tetragonal Sc2Rh5CuB2 (P4/mbm, no. 127) was studied in MS-B86bl, where its density of states within about 0.4 eV of the Fermi energy equals 0.482 states/eV per atom.
rhombohedral Pd2Se3 (R-3c, no. 167) was studied in rev-vdW-DF2, where its density of states within about 0.4 eV of the Fermi energy equals 0.496 states/eV per atom.
B_C (site 4 of 4) in triclinic ordered TiTa0.75Nb0.25C2 (P-1, no. 2) (1 in 16) was studied in SOGGA11, where its density of states within about 0.4 eV of the Fermi energy equals 0.296 states/eV per atom.
Within PBEsol, Cl_S (4-fold site) in hexagonal trivanadium tetrasulfide (P63/m, no. 176) (12.5% Cl) is found to have a density of states within about 0.4 eV of the Fermi energy of 0.521 states/eV per atom.
Within r2SCAN, orthorhombic MnFe4Co2 (Fmm2, no. 42) is found to have a density of states within about 0.4 eV of the Fermi energy of 0.673 states/eV per atom, a spin polarization P close to the Fermi level of 2.43 % and a maximum local spin moment of 2.864 Bohr magnetons.
Within r2SCAN+SOC, neutral V_Ge in orthorhombic Nb5Ge (Cmmm, no. 65) (24-atom cell) is found to have a density of states within about 0.4 eV of the Fermi energy of 0.844 states/eV per atom.
Na_Zr (site 1 of 3) in trigonal ordered Hf0.5Zr1.5SnN (P3m1, no. 156) (1 in 12) was studied in r2SCAN, where its density of states within about 0.4 eV of the Fermi energy equals 0.426 states/eV per atom.
Within HSE06, V substituting for Ti in NiAs-type TiSe (P63/mmc) (1 in 18) is found to have a density of states within about 0.4 eV of the Fermi energy of 0.431 states/eV per atom.
A sheet of orthorhombic copper carbodiimide (Cmcm, no. 63) (1 layer) was studied in LDA, where its density of states within about 0.4 eV of the Fermi energy equals 0.409 states/eV per atom.
Within rMS-RPBEl, La_Sr in tetragonal ordered Ba0.5Sr0.25Ca0.25 (P4/mmm, no. 123) (1 in 8) is found to have a density of states within about 0.4 eV of the Fermi energy of 1.541 states/eV per atom.
Within TM, neutral V_Zn (site 5 of 6) in triclinic ScNi2Zn10 (P-1, no. 2) (26-atom cell) is found to have a density of states within about 0.4 eV of the Fermi energy of 0.438 states/eV per atom.
hexagonal VW3B8 (P6/mmm, no. 191) was studied in LDA, where its density of states within about 0.4 eV of the Fermi energy equals 0.488 states/eV per atom.
Sr2Pt4GaAl3 (P-4m2) was studied in r2SCAN+D3(BJ)-ATM, where its density of states within about 0.4 eV of the Fermi energy equals 0.441 states/eV per atom.
Cu substituting for Ni in L10 NiPt (P4/mmm) (1 in 16) was studied in r2SCAN, where its density of states within about 0.4 eV of the Fermi energy equals 1.019 states/eV per atom, its spin polarization P close to the Fermi level equals -57.74 %, its total spin moment per cell equals 19.81 Bohr magnetons and its maximum local spin moment equals 1.020 Bohr magnetons.
Within HSE06, monoclinic SrNiSnSi (Pm, no. 6) is found to have a density of states within about 0.4 eV of the Fermi energy of 0.367 states/eV per atom and an enthalpy of mixing ΔH_mix from the Cmcm end members SrNiSi2 and SrNiSn2 of 56.19 meV atom⁻¹.
Within r2SCAN-L, neutral V_Sn in hexagonal La10Sn3Sb3 (P-62m, no. 189) (32-atom cell) is found to have a density of states within about 0.4 eV of the Fermi energy of 1.117 states/eV per atom.